First-principles data

Q: What does HISS give for the (101) surface of Y3AgZn2 (P4/mmm) (10.1 Å film)?
A: The density of electronic states g(E) within roughly 0.2 eV on either side of the Fermi level is 0.677 states/eV per atom.

Q: What does DFT-PBEsol give for the (110) surface of Sc2AgGa (P4/mmm) (4.7 Å film)?
A: The surface energy per unit area is 1.34 J/m2.

Task: estimate the PET-MAD-S 1.6 (machine-learned potential) result for Sr2N2F (C2/c).
Answer: mean atomic volume 17.9 Å3/atom

Q: What does DFT-PBEsol give for a Lu_Y center (site 2 of 2) in h-yttrium indium oxide (1 in 6)?
A: The substitutional energy is 0.25 eV.

Task: estimate the DFT-PBEsol result for In substituting for Ge (site 1 of 2) in GeS2 (Fdd2) (1 in 12) (remark: doubtful: the moment doesn't fit the electron count, so bands are partly filled on this k-mesh).
Answer: total spin magnetic moment of the cell 0.899 μ_B and maximum local spin moment 0.083 μ_B

Q: What does SG4 give for Ge substituting for As (site 3 of 5) in In4Ga2PAs5 (Pmm2) (1 in 10) (remark: doubtful: it includes the strain energy of another functional's geometry)?
A: The substitutional energy is 1.03 eV.

Task: estimate the DFT-r2SCAN result for the (100) surface plane of SrCrMn2F8 (Cmmm) (3.5 Å film) (remark: not the ground state).
Answer: mean nearest-neighbour (NN) spacing 2.045 Å, film thickness (nucleus to nucleus) 2.631 Å and smallest interatomic separation 1.932 Å

Task: estimate the optB88-vdW result for a C_N center in ordered Hf0.5Zr0.5N (P-6m2) (5.56% C).
Answer: density of electronic states g(E) within roughly 0.4 eV on either side of the Fermi level 0.255 states/eV per atom

Q: What does DFT-PBEsol give for the (101) surface plane of Ti4VGa3 (I4/mcm) (11.0 Å film)?
A: The net spin moment is 0.10 μB per atom.

Task: estimate the r2SCANh result for Ga3AlB11P15 (P1).
Answer: calculated largest eigenvalue gap in the neighborhood of the Fermi level 1.121 eV and calculated HOMO-LUMO gap 1.121 eV

Q: What does DFT-PBEsol give for Ti3Au4Al (I4/mmm)?
A: The a-axis length is 4.404 Å, the cell length c is 13.57 Å, the calculated density is 12.09 g/cm^3, the mean nearest-neighbour (NN) spacing is 2.743 Å and the smallest interatomic separation is 2.728 Å.

Q: What does EAM (force field) give for the (101) surface plane of CuAl5 (P4/mmm) (8.2 Å film)?
A: The surface energy per unit area is 1.19 J/m2.

Q: What does DFT-PBEsol give for a Rh_Pt center in Ba4PtO6 (R-3c) (1 in 4)?
A: The total spin magnetic moment of the cell is 0.994 μ_B and the maximum local spin moment is 0.445 μ_B.

Q: What does DFT-HSE06 give for a Pb_Ga center (site 2 of 2) in ordered In0.6Ga0.4P0.8As0.2 (Cm) (1 in 6) (remark: doubtful: it includes the strain energy of another functional's geometry)?
A: The substitutional energy is 2.14 eV.

Q: What does PET-OMat-S (machine-learned potential) give for an As_S center in UPS (P4/nmm) (1 in 8)?
A: The substitutional energy is 1.49 eV.

Q: What does DFT-r2SCAN give for the (110) surface of V8Al (I4/mmm) (18.9 Å film)?
A: The density of electronic states g(E) within roughly 0.2 eV on either side of the Fermi level is 1.378 states/eV per atom.